DFT results

GeSi₆Sn₅ in Cm, neutral Ge-on-Sn antisite defect (Ge_Sn) (site 3 of 5), 36-atom cell, from the pure elements / HSE (remark: doubtful: it includes the strain energy of another functional's geometry) / ΔEf -0.2 eV
CNNb₂ in P6₃/mmc, P on the C site (P_C), 1 in 8 / r2SCAN+SOC / DOS near EF (about ±0.4 eV) 0.400 states/eV per atom
MgNi₆Ti₅ in C2/m, Nb on the Ti site (Nb_Ti) (site 2 of 3), 1 in 10 / GGA-PBEsol / substitution energy 0.5 eV
FeGe₂MnY in I4̄m2 / PBEsol+DMFT / max. long-lived d moment (PM state) 2.958 μB / largest equal-time local magnetic moment of any d shell 3.256 μB
Ge₈S₅SeSn₂Te₄ in Amm2 / HSE (remark: doubtful: it includes the strain energy of another functional's geometry) / mixing energy relative to SnGe₄Se₃Te₂ and SnGe₄S₃Te₂ in the I4mm structure 0.369 meV atom⁻¹
K₂S₃Se₅Sn₄ in P1 / GGA-PBEsol / formation energy -0.6 eV per atom
Ti5NiGa4 in P4/mmm, (101) surface, 11.0 Å film / GGA-PBEsol / net spin moment 0.0 Bohr magnetons per atom
MnGa in R-3m, Si substituting for Ga (site 1 of 3), 1 in 13 / r²SCAN (remark: doubtful) / total spin magnetic moment of the cell 35.42 μB
Mo₂S₈SnW in P3m1, neutral missing S atom (v_S) (site 3 of 8), 36-atom cell, from the pure elements / PET-MAD-S 1.6 (machine-learned potential) (remark: doubtful: it includes the strain energy of another functional's geometry) / ΔEf -0.6 eV
Al₂In₂N₃P in P3m1 / GGA-PBEsol / formation energy -0.5 eV per atom
δ′-niobium nitride, Pd on the Nb site (Pd_Nb), 1 in 18 / r²SCAN / substitution energy 4.1 eV
InMgZr₂ in I4/mmm, neutral interstitial N atom (Nᵢ), 32-atom cell, from the pure elements / r2SCAN-L (remark: doubtful: it includes the strain energy of another functional's geometry) / ΔEf -2.5 eV
Ag₂BaIn₄Pd in R3̄m, Cu on the Pd site (Cu_Pd), 1 in 4 / WC / DOS near EF (about ±0.4 eV) 0.417 states/eV per atom
BaNi4O8 in R-3m, B substituting for O (site 1 of 2), 1 in 16 / GGA-PBEsol / DOS near EF (about ±0.4 eV) 0.470 states/eV per atom / spin polarization near EF 19.30 % / total spin magnetic moment of the cell 8.897 μB / largest single-site spin moment (m_max) 1.467 μB
TiHf2TaSe8 in C2/m / LDA / DOS near EF (about ±0.4 eV) 0.373 states/eV per atom
CoCu₂Ni in R3̄m, (112̄0) face, 6.2 Å film / HSE / calculated band gap 0.0 eV
NbVMo3 in Cmcm / GGA-PBEsol / DOS near EF (about ±0.2 eV) 0.549 states/eV per atom
P₂ScZr in R3̄m, (112̄0) face, 9.2 Å film / r²SCAN / ⟨dNN⟩ 2.579 Å / film thickness t from the outermost nuclear positions 7.662 Å / minimum nearest-neighbour distance 2.485 Å
Ag₄Zn₃ in P6/mmm, Au on the Ag site (Au_Ag) (14-fold site), 25% Au / vdW-DF-C09 (remark: doubtful: the cells may differ in a second way, such as a distortion that only some of them made, so their differences needn't come from the stated change) / DOS near EF (about ±0.4 eV) 0.301 states/eV per atom
HgO₂Sr, film with its surfaces parallel to the (112̄0) planes, about 12 Å thick, with Zn for the outermost Hg / HSE / ionization energy 5.3 eV
CrMo₂ in P3̄m1, (0001) face, 5.3 Å film / GGA-PBEsol / E_vac − EF 3.9 eV
FeGe2 in I4/mcm, Sb substituting for Ge, 1 in 16 / OFR2 (remark: doubtful: it includes the strain energy of another functional's geometry) / substitution energy 0.6 eV
Al₃Nb₂Ni in P6₃/mmc, (101̄0) face, 13.3 Å film / PET-OMat-S (machine-learned potential) / surface energy per unit area 2.0 J/m²
Cl₆MnSnTl₂ in R3̄, (112̄0) face, 3.7 Å film / GGA-PBEsol (remark: not the ground state; doubtful: the result may have an error that comes from the set-up or the analysis) / largest single-site spin moment (m_max) 4.241 μB
AuCuZr in P6̄m2, (112̄0) face, 11.2 Å film / r²SCAN / E_vac − EF 4.3 eV
TlHfS2F in P21/m / HSE / calculated band gap 2.2 eV
HfMoSe₁₀Sn₃ in Cm, isolated sheet, 1 layer / rev-vdW-DF2 / cleavage energy 0.3 J/m²
Pt₂RhSc₄Zn in R3̄m, (101̄0) face, 4.0 Å film / r²SCAN / calculated band gap 0.0 eV
Ag₂Mg₃Y₃Zn in P31m / GGA-PBEsol / DOS near EF (about ±0.4 eV) 0.779 states/eV per atom
Ag₈Ca₂GeLa₂Si₇ in Cm, middle pair / HISS / DOS near EF (about ±0.4 eV) 0.218 states/eV per atom
CsF₅KMoO in Imm2 / HSE / net spin moment 0.1 Bohr magnetons per atom
Sc₃Sn in Pm3̄m, (111) face, 7.7 Å film / rev-vdW-DF2 / E_vac − EF 3.9 eV